{"compound": "Al3CuLiNiY3", "space_group": "P-62c", "method": "optPBE-vdW", "remark": "doubtful: it includes the strain energy of another functional's geometry", "Y3NiCu2Al3–Y3NiLi2Al3 mixing energy (P-62m endmembers as reference) [meV atom⁻¹]": 8.627}